* otherwise H-terminated Si(001)-(2×1) with rebonded SB steps, reaction SiH2CH3* + H* → SiH2* + CH4(g) (elimination from an adsorbed fragment; the group's CH3 leaves with the other site's H) at two neighbouring rebonded atoms at a step's foot (Si-SiH2CH3 and Si-H), surface supercell of 4.73 nm²: r2SCAN+rVV10 (remark: other bonds change too; the path's product lies well above the lowest) ZPE contribution to the reaction energy, taken to the separated products -0.01 eV